Calculated properties

crystal; symmetry; method; result; expt.
CaCrSiO4; No. 22; r2SCAN+rVV10; "volumetric mass density 3.73 g/cm^3; cohesive energy 5.98 eV/atom"; -
Ca3Al2Ge2; No. 71; DFT-PBE; "volumetric mass density 3.02 g/cm^3; decomposition energy (negative if stable) -3 meV atom⁻¹; cohesive energy 3.39 eV/atom; N(E_F) 0.26 per eV per atom"; -
Fe3CoSi4; No. 146; DFT-PBE; "volumetric mass density 6.36 g/cm^3; decomposition energy (negative if stable) 7 meV atom⁻¹; cohesive energy 5.27 eV/atom; N(E_F) 0.77 per eV per atom"; -
SbSeBr; No. 62; optB86b-vdW; volumetric mass density 4.97 g/cm^3; density 5.57 g/cm³ (298 K, X-ray)
BiBr3; No. 84; r2SCAN+D4; "volumetric mass density 6.04 g/cm^3; decomposition energy (negative if stable) 147 meV atom⁻¹"; BiBr3 (P21/c): density 5720 kg/m³, or 5.72 g/cm³ (298 K)
CsAcMgPoTe2; Cmcm; DFT-r2SCAN; "volumetric mass density 5.25 g/cm^3; decomposition energy (negative if stable) 10 meV atom⁻¹; cohesive energy 3.57 eV/atom"; -
CoRuSe4; No. 14; DFT-r2SCAN; "volumetric mass density 7.54 g/cm^3; decomposition energy (negative if stable) 22 meV atom⁻¹; cohesive energy 3.93 eV/atom; N(E_F) 0.25 per eV per atom"; -
Rb3VCl5; No. 193; r2SCAN+rVV10; "volumetric mass density 3.27 g/cm^3; decomposition energy (negative if stable) 73 meV atom⁻¹; cohesive energy 3.63 eV/atom"; -
Rh2CrSb; No. 139; DFT-r2SCAN; "volumetric mass density 10.34 g/cm^3; decomposition energy (negative if stable) -26 meV atom⁻¹; cohesive energy 4.59 eV/atom; N(E_F) 0.56 per eV per atom"; -
GdCu2O4Cl; No. 123; DFT-r2SCAN; "volumetric mass density 5.42 g/cm^3; decomposition energy (negative if stable) 243 meV atom⁻¹; cohesive energy 4.49 eV/atom; N(E_F) 0.50 per eV per atom"; -
Cs3LiPb4; No. 63; DFT-PBE; "volumetric mass density 5.20 g/cm^3; decomposition energy (negative if stable) 21 meV atom⁻¹; cohesive energy 2.19 eV/atom"; -
NO3Cl; Cmc21; r2SCAN+D4; "volumetric mass density 2.02 g/cm^3; decomposition energy (negative if stable) 58 meV atom⁻¹"; -
BaCdPb; No. 187; DFT-r2SCAN; "volumetric mass density 6.94 g/cm^3; cohesive energy 2.54 eV/atom; N(E_F) 0.31 per eV per atom"; -
Li3Cu; No. 166; DFT-r2SCAN; "volumetric mass density 2.30 g/cm^3; decomposition energy (negative if stable) 91 meV atom⁻¹; cohesive energy 2.08 eV/atom; N(E_F) 0.34 per eV per atom"; -
BaNd2NiO5; No. 71; DFT-PBE; "volumetric mass density 6.92 g/cm^3; decomposition energy (negative if stable) 80 meV atom⁻¹"; -
monoclinic K2TeBr6; -; r2SCAN+rVV10; "volumetric mass density 3.83 g/cm^3; decomposition energy (negative if stable) -52 meV atom⁻¹; cohesive energy 2.63 eV/atom"; -